Computed values

Al2BN2Sb (No. 156) by r²SCAN+rVV10 → V/N 13.3 A^3/atom
Ta7Mo (P4/mmm), +2% biaxial strain in the (001) plane, other dimensions held by DFT-PBEsol (remark: doubtful) → strain energy E_s 19.39 meV per atom
Y2Pb (No. 129) by DFT-HSE06 → average DOS within approximately ±0.2 eV of the Fermi level 0.361 states/eV per atom, G_Hill 39.31 GPa, Hill Young's modulus E_H 96.06 GPa, C11 91.35 GPa, C12 41.24 GPa, C13 29.34 GPa
Zn4SeSTe2 (No. 82) by DFT-PBEsol → V/N 24.2 A^3/atom
C26H17I2NO4 (No. 2) by rVV10 → V/N 11.4 A^3/atom
SrScF5 (Immm) by DFT-PBEsol → V/N 17.3 A^3/atom
ilmenite-type ZnSnO3 (R-3), -2% uniaxial strain along [0001] by DFT-r2SCAN → m_e* 0.22 m_0
CoPd4In5 (No. 123) by DFT-r2SCAN → magnetization M 0.11 μB/atom